formula	case	method	remark	result
bare Mo(110)	reaction Ru(cymene)(chd) → C16H21Ru* + H* (by C-H scission; Ru(cymene)(chd) = (1,3-cyclohexadiene)(p-cymene)ruthenium), 1.12 nm² cell	r²SCAN+rVV10	crowded by its periodic images	d_TS(C–H) of the bond cleaved in the reaction 1.57 Å; lower bound on the magnitude of the imaginary vibrational frequency at the transition state 735 cm-1; ZPE correction to the transition-state energy, relative to the separated reactants -0.46 eV
Ru(0001) (clean surface)	reaction MoO2(acac)2 → C10H13MoO6* + H* (by C-H scission; MoO2(acac)2 = bis(acetylacetonato)dioxomolybdenum), 1.57 nm² surface unit cell	r²SCAN+rVV10	a structure isn't fully relaxed	d_TS(C–H) of the bond cleaved in the reaction 1.39 Å; lower bound on the magnitude of the imaginary vibrational frequency at the transition state 710 cm-1; ZPE correction to the transition-state energy, relative to the separated reactants -0.18 eV
bare Cu(111)	reaction Ru(PhEt)(Et-chd) → C16H21Ru* + H* (by C-H scission; Ru(PhEt)(Et-chd) = (1-ethyl-1,4-cyclohexadiene)(ethylbenzene)ruthenium), 1.48 nm² cell	r²SCAN+rVV10	-	d_TS(C–H) of the bond cleaved in the reaction 1.77 Å; lower bound on the magnitude of the imaginary vibrational frequency at the transition state 710 cm-1
bare RuO₂(110) surface	reaction Hf(NMe2)4 → C8H23HfN4* + H* (by C-H scission; Hf(NMe2)4 = tetrakis(dimethylamido)hafnium), 1.18 nm² surface unit cell	r²SCAN+rVV10	r2SCAN+rVV10's magnetism here may be an artefact	d_TS(C–H) of the bond cleaved in the reaction 1.39 Å; lower bound on the magnitude of the imaginary vibrational frequency at the transition state 301 cm-1